DFT results

When a pair of neutral S and Ru atoms in vacuum (lowest electronic state found, head-on collision, by centre-of-mass energy) is calculated with scalar-relativistic ωB97M-V (remark: not checked against measurements), the minimum internuclear distance at a collision energy of 1 eV is 1.613 Å, the minimum internuclear distance at a collision energy of 3 eV is 1.551 Å, the minimum internuclear distance at a collision energy of 10 eV is 1.418 Å, the minimum internuclear distance at a collision energy of 30 eV is 1.238 Å, the minimum internuclear distance at a collision energy of 100 eV is 1.002 Å and the minimum internuclear distance at a collision energy of 300 eV is 0.784 Å.